Q: What does DFT-r2SCAN give for MnPdGe [P-62m]?
A: The rms vibrational amplitude of manganese along a single axis at T = 0 K is 0.049 Å, the rms vibrational amplitude of palladium along a single axis at T = 0 K is 0.042 Å and the rms vibrational amplitude of germanium along a single axis at T = 0 K is 0.043 Å.

Q: What does DFT-r2SCAN give for AgBS2 [P2_1, No. 4]?
A: The largest longitudinal piezoelectric stress constant is 0.35 C/m2, the maximum longitudinal piezoelectric strain constant is 10.5 pC/N, the largest shear component of the piezoelectric strain tensor is 20.6 pC/N, the magnitude of the hydrostatic piezoelectric coefficient dh is 5.7 pC/N, the highest longitudinal piezoelectric coefficient g is 149 mV m/N and the maximum k_t² is 3.6 %.